crystal; system; method; remark; ΔEB(C 1s) relative to gaseous Me3Al (reference C bound to 3 H and Al) [eV]
(101) face of alpha-cristobalite SiO2 carrying 4.9 hydroxyls per square nanometre as single silanols; "C atom (in CH3Cl3Ta; bonded to 3 H and Ta) of the adsorbed product of the step O-TaCl4* + AlMe3 → O-TaMeCl3* + AlMe2Cl (earlier: TaCl5 binds at O-H and loses Cl as HCl), surface coverage 0.61 nm⁻²"; HSE06 ΔSCF on r2SCAN+rVV10 geometries; "not checked against measurements; the product may have lower forms"; 0.22